DFT results

LAK predicts that tetragonal MgZnCdHgSe<sub>4</sub> in I-4, #82 (remark: doubtful: it includes the strain energy of another functional's geometry) has an E<sub>mix</sub> (ref. Mg<sub>2</sub>CdHgSe<sub>4</sub> and Zn<sub>2</sub>CdHgSe<sub>4</sub>, both I-42m) of 0.945 meV per atom.